{"compound": "In-Ga-O in the amorphous phase (In:Ga at. ratio 2:1)", "system": "O atom (bonded to 2 In and 1 Ga; 3.42 Å from the defect) at interstitial H (charge -1; as a hydroxyl; nearest metals Ga at 2.4 Å, In at 2.5 Å, In at 2.7 Å, In at 2.9 Å and In at 3.0 Å)", "method": "r2SCAN", "remark": "not checked against measurements; a learned potential made the glass; the structure isn't a minimum in HSE06; it may ionize in a larger cell; metals trap two of the electrons, and in HSE06 such forms are almost never as stable as charge +1; without the cell's charged background, about 0.2 eV higher per unit of positive charge; with the core hole its sign may differ", "O 1s BE shift (initial state only) vs. mean O BE of the defect-free film [eV]": -0.51, "defect-induced initial-state shift in the O 1s binding energy of the same atom [eV]": 0.15}
{"compound": "adsorbed BH3 on Ru(0001) with preadsorbed B at 23.6 atoms/nm²", "system": "simulation cell of 1.02 nm² in the surface plane", "method": "rev-vdW-DF2", "remark": "this method missed its lab check on clean surfaces; the surface itself rearranges; the layer rearranges into a lower form than its reference; the search may have missed a lower arrangement of the layer", "E_ads (negative if bound) [eV]": -1.87, "E_ads − E_ads(clean surface), positive if weaker [eV]": 1.13}
{"compound": "α-cristobalite SiO2(101) slab with 4.9 single Si–OH groups per square nanometer of surface", "system": "reaction O-H* + BCl3 + MeNH2 → O-BCl2* + MeNH2·HCl (first ligand exchange), periodic cell with a 1.63 nm² cross section", "method": "HSE06-D3(BJ)//r2SCAN+rVV10", "remark": "r2SCAN+rVV10 missed its lab check on barriers; a barrierless path may exist; a higher saddle may lie on the way; the saddle covers only a later part of the step; the saddle covers only part of the step", "reverse activation energy relative to the adsorbed products [eV]": 0.13}
{"compound": "Mn4 cluster on Al(111)", "system": "adsorption only, no surface reaction", "method": "PBEsol", "remark": "the same calculation in r2SCAN+rVV10 missed its lab check", "ΔE(upright or heaped − flat-lying) [eV]": 0.39}
{"compound": "NH2/NH-terminated β-Si3N4(10-10) with 4.5 NH2 nm⁻² and 4.5 NH nm⁻²", "system": "C atom (bonded to 3 H and Al; C-Al 1.98 Å) of intact adsorbed AlMe3, adsorbed at a surface density of 0.76 × 10¹⁴ per cm²", "method": "r2SCAN on r2SCAN+rVV10 geometries", "ground-state Bader charge of C [e]": -0.66, "net Bader charge of the core-ionized carbon atom, core-hole charge included [e]": -1.33, "change in adsorbate Bader electron population from the ground state to the core-hole state (overestimates electron transfer)": 0.07}
{"compound": "amorphous HfO2 on amorphous InGa3Zn2O8", "system": "In atom (bonded to 6 O at 2.05 to 2.35 Å; 3.6 Å from the defect's centre; 2.4 Å into the amorphous InGa3Zn2O8 from the interface) at an O vacancy with added 2 H (charge +4; 1.0 Å into the amorphous HfO2 from the interface) in a stack", "method": "HSE06 ΔSCF", "remark": "atoms' shifts narrowly missed their lab check; one small model of the interface; includes a wider rearrangement of the stack; the passivant doesn't stay bonded at the defect", "E_B − ⟨E_B⟩ for In 3d (average taken inside the amorphous InGa3Zn2O8 without the defect) [eV]": 0.56}
{"compound": "α-gallium sesquioxide", "space_group": "R-3c, #167", "system": "cobalt at the gallium position (Co_{Ga})", "method": "DD-RSH-CAM", "remark": "this charge state isn't settled", "nearest-neighbour Co–O distance, charge state +4 [Å]": 1.78, "Co off-site displacement, q = +4 [Å]": 0.35}
{"compound": "Ge(100)-(2×1), with one I on each dimer atom", "system": "etch step (*Ge)2(*GeI)GeI + HCl(g) → (*Ge)2GeICl + *GeHI (HCl breaking the Ge-Ge dimer bond), 1.28 nm² cell", "method": "transition-state theory on HSE06-D3(BJ)//r2SCAN+rVV10", "remark": "r2SCAN+rVV10 missed its lab check on barriers", "base-10 logarithm of the reaction rate in s⁻¹ per unoccupied site, starting from the gaseous reactant at 1 Torr and 25 °C": -31.9, "base-10 logarithm of the reaction rate in s⁻¹ per unoccupied site, starting from the gaseous reactant at 1 Torr and 250 °C": -17.1, "base-10 logarithm of the reaction rate in s⁻¹ per unoccupied site, starting from the gaseous reactant at 1 Torr and 600 °C": -9.0, "log10(k/s⁻¹) for barrier crossing from the adsorbed state at 25 °C": -27.2, "log10(k/s⁻¹) for barrier crossing from the adsorbed state at 250 °C": -11.0}
{"compound": "B1 magnesium monoxide", "system": "oxygen vacancy neighboring boron at the magnesium position (V_{O}–B_{Mg}), charge +3, atom: B with 3 O at 1.40 to 1.41 Å and 3 Mg at 2.45 to 2.46 Å, part of the defect", "method": "HSE06 ΔSCF on r2SCAN geometries", "remark": "such values missed their lab check, which had only other elements", "B 1s core-level binding energy shift relative to substitutional B on the Mg site in charge state +1 [eV]": 0.62}
{"compound": "amorphous In-Zn oxide (In:Zn = 1:5)", "system": "Zn atom (bonded to 4 O; to 5 O without the defect; 2.50 Å from the defect) at an O vacancy (charge 0; the missing O was bonded to 4 Zn; nearest metals Zn at 1.6 Å, Zn at 1.7 Å, Zn at 1.8 Å, Zn at 2.5 Å and In at 3.0 Å)", "method": "HSE06 on r2SCAN geometries", "remark": "such values missed their lab check; a learned potential made the glass; it may ionize in a larger cell", "⁶⁷Zn quadrupolar coupling constant C_Q [MHz]": -20.1}
{"compound": "chlorine-on-oxygen substitutional defect in InGaZnO4 (amorphous)", "system": "O site originally coordinated by Zn (1.91 Å) and three In (2.16, 2.16, 2.29 Å), E_F at the CBM, referenced to ½Cl2 and ½O2", "method": "DD-PBE0", "remark": "a learned potential made the glass; not checked against measurements; one site in one model", "E_f (q = +1) [eV]": 2.78}
{"compound": "amorphous phase of In-Ga-Zn-O with 3:2:1 cation stoichiometry", "system": "O atom (bonded to 2 In, 1 Ga and 1 Zn; 3.38 Å from the defect) at an O vacancy holding one H (charge +1; as H on metal; the missing O was bonded to 2 In, 1 Ga and 1 Zn; nearest metals Ga at 1.8 Å, Zn at 2.1 Å, In at 2.2 Å, In at 2.5 Å and In at 3.4 Å)", "method": "HSE06 on r2SCAN geometries", "remark": "such values missed their lab check; a learned potential made the glass", "¹⁷O quadrupole coupling C_Q (eQV_zz/h) [MHz]": 1.71}
{"compound": "amorphous phase of In-Ga-Zn-O with 2:1:3 cation stoichiometry", "system": "In atom (neighbours O at 2.09, 2.12, 2.17 and 2.19 Å; H at 1.80 Å; nearest metal In at 3.29 Å; 1.8 Å from the defect) at an O vacancy holding one H (charge -1; as H on metal; the missing O was bonded to 3 In and 1 Zn; nearest metals In at 2.0 Å, Zn at 2.4 Å, In at 2.4 Å, In at 2.5 Å and Zn at 2.9 Å)", "method": "r2SCAN ΔSCF", "remark": "not checked against measurements; a learned potential made the glass; metals trap two of the electrons, and in HSE06 such forms are almost never as stable as charge +1; includes a lasting rearrangement of the glass; without the cell's charged background, about 0.2 eV higher per unit of positive charge", "In 3d BE shift vs. mean In BE of the defect-free film [eV]": 0.40}
{"compound": "the reaction Sc(Me-amd)3(g) + 13/2 SiCl4(g) → ScSi(s) + 11/2 SiCl2(g) + 3 C2H2(g) + 6 HCN(g) + 15 HCl(g)", "system": "Me-amd: N,N'-dimethylacetamidinate", "method": "RPBE//rev-vdW-DF2", "remark": "this method missed its lab check, putting depositions too far uphill", "reaction energy from total electronic energies [eV]": 35.69, "ΔG at 200 °C with each gas at 1 bar [eV]": 16.84, "ΔG at 300 °C with each gas at 1 bar [eV]": 13.45, "ΔG at 400 °C with each gas at 1 bar [eV]": 10.05}
{"compound": "AlN(10-10), with one NH2 on each top Al and one H on each top N", "system": "band of the bend of NH bonded to three Al (the 2nd highest in wavenumber of 4 such; one mode per cell) at the reacting site after the step N-H* + HfCl4 → N-HfCl3* + HCl, 0.9 nm² cell", "method": "HSE06-D3(BJ)", "remark": "the product may have lower forms", "harmonic normal-mode frequency [1/cm]": 1020}
{"compound": "hydroxylated α-Al2O3(0001) termination with 15.3 μ-OH/nm²", "system": "C atom (in a molecule with no bond to the surface; bonded to 3 H and C; one of 4 alike) of intact adsorbed SiH2(NEt2)2, adsorbed at a surface density of 0.73 × 10¹⁴ per cm²", "method": "r2SCAN ΔSCF on r2SCAN+rVV10 geometries", "remark": "not checked against measurements", "carbon 1s binding-energy shift relative to gas-phase SiH2[N(C2H5)2]2 C bonded to 3 H and C [eV]": -0.96, "initial-state part of the C 1s shift (relative to C bonded to 3 H and C in gaseous SiH2(NEt2)2) [eV]": -0.13, "final-state (screening) part of the C 1s shift (relative to C bonded to 3 H and C in gaseous SiH2(NEt2)2) [eV]": -0.83}
{"compound": "freestanding (0001)-oriented film of wurtzite ZnO (P63mc, 7 cation layers thick)", "system": "2×2 cell, 2 pairs of OH⁻ (+ face) and H⁺ (− face), 1 Zn → Ca per 36 Å² cell, dopants in the outermost cation plane at the − face", "method": "r2SCAN+rVV10", "remark": "not checked against measurements", "average bond-vector change from doping in cation layer 7, counting from the positively polarized face [Å]": 0.27}
{"compound": "Si dangling bond backed by two Si and one Ge near the interface of the HfO2/SiO2 stack on Si0.5Ge0.5(001) strained to Si", "system": "0.5 Å into the Si0.5Ge0.5 from interface 1, the upper (001) face of Si0.5Ge0.5 against SiO2, total charge 0, reaction: Si-H → bare Si + H in a nearby bond", "method": "HSE06 + transition-state theory with a kT/h prefactor", "remark": "one path at one site in one model; the products have a lower arrangement; this method missed its lab check", "log10 of the reverse-reaction rate per second with zero-point vibrational energy correction, 125 °C": 5.3, "log10 of the reverse-reaction rate per second with zero-point vibrational energy correction, 400 °C": 8.7}
{"compound": "amorphous Ta3N5", "system": "one triplet O2 molecule, at one cell's lowest site, centred 1.89 Å from the nearest atom of the undisturbed glass, closest contact O to N 2.27 Å, at rest", "method": "r2SCAN+rVV10", "remark": "a learned potential made the glass; bonds of the glass change; the search can miss sites where the gas takes an electron or reacts; for the intact gas, which may also react with the glass; the gas is partly an ion, which semilocal DFT favours; some of the gas's spin passes to the glass", "net AIM charge on the molecule [e]": -0.96, "fraction of the free-molecule spin retained on the molecule": 0.35, "bond length r of the molecule [Å]": 1.372, "largest single-atom displacement of the glass network [Å]": 1.18, "host strain energy [eV]": 1.76, "residual E_strain (gas removed) [eV]": 0.32}
{"compound": "a single Mn adatom on Ir(111) under 1.5% of biaxial compression", "method": "RPBE", "remark": "the same calculation in r2SCAN+rVV10 missed its lab check on metal adatoms", "E_ads (vs. isolated atom, negative = bound) [eV]": -3.227}
{"compound": "CHCHCCHCHCHCO adsorbed on Rh(100)", "method": "r2SCAN+rVV10//rev-vdW-DF2", "remark": "the same calculation in rev-vdW-DF2 missed its lab check", "E_form (ref. CH4(g), H2O(g), H2(g)) [eV]": 6.17}
{"compound": "γ-InSe (R3m) with P on 3.12% of the Se sites (5.3×10²⁰ cm⁻³)", "system": "bulk layered crystal, periodic array of neutral dopants, site beside 3 In (in its layer's lower half, along z), at the undoped r2SCAN+rVV10 lattice, site symmetry 3m, no spin-orbit coupling", "method": "LAK on r2SCAN+rVV10 geometries", "remark": "the same calculation in HSE06 missed its lab check; another form is close in energy, and other methods may prefer it", "calculated change in the gap between the host-like VBM and CBM on doping [eV]": -0.079}
{"compound": "4H-carborundum", "system": "titanium at the silicon position neighboring beryllium at the silicon position (Ti_{Si}–Be_{Si}), 4H polytype, charge 0, spin 1, on the hexagonal site of Si and the quasi-cubic site of Si, about Cs symmetry, nucleus: Ti with 4 C at 1.99 to 2.06 Å, part of the defect, 4.33 Å from the atom with the most spin", "method": "DD-PBE0 on HSE06 geometries", "remark": "not checked against measurements", "quadrupole coupling constant eQV_zz/h for titanium-47 [MHz]": 15.0}
{"compound": "overlayer of Al2O3 on (001)-oriented GaAs terminated by arsenic atoms", "system": "As atom (bonded to 1 Al at 2.38 Å, 1 As at 2.48 Å and 2 Ga at 2.48 to 2.53 Å; 2.5 Å from the defect's centre; 1.4 Å into the GaAs from the interface) at an As dangling bond (backed by two Ga and one As) (charge -1; 1.2 Å into the GaAs from the interface) in a stack", "method": "HSE06 ΔSCF", "remark": "atoms' shifts narrowly missed their lab check; one small model of the interface", "As 3d binding energy minus its average over interior sites of the GaAs without the defect [eV]": -0.03}